Computed values

crystal & space group & method & remark & electron effective mass m* [m0] \\
\hline
Cs2ScAlTe4 & C2 & DFT-LDA & doubtful & 1.37 \\
LiNbO3-type MgTiO3 & R3c & mTASK & doubtful & 1.91 \\